structural model 2 of SiO$_2$ on (001)-oriented Si, Si atom (bonded to 3 O at 1.63 to 1.66 Å and 1 Si at 2.42 Å; 0.0 Å from the defect's centre; at the interface) at a Si dangling bond (backed by two O and one Si) (charge +1; at the interface) in a stack by r²SCAN ΔSCF on HSE06 geometries (remark: atoms' shifts narrowly missed their lab check; one small model of the interface; the defect has rebonded away from its first site; the frozen core made Si's shifts 12% too large in test molecules) → Si 2p core-level shift relative to the same atom in the defect-free structure 0.97 eV